Task: estimate the ωB97M-V/SMD//B3LYP-D4 with no outer waters result for the uncharged aqueous species [Al(C10H13N2O8)(H2O)] (octahedral, singlet, ligand bound by 2 amine N and 3 carboxyl O, protonated at carboxyl O; ligand, in any protonation state: ethylenediaminetetraacetate).
Answer: Al–O(carboxyl) Wiberg bond index 0.43, lowest Al–N(amino) Wiberg bond order 0.29, highest Wiberg index of the Al–N(amine) bonds to the ligand 0.31 and Al–OH₂ bond order (Wiberg) 0.39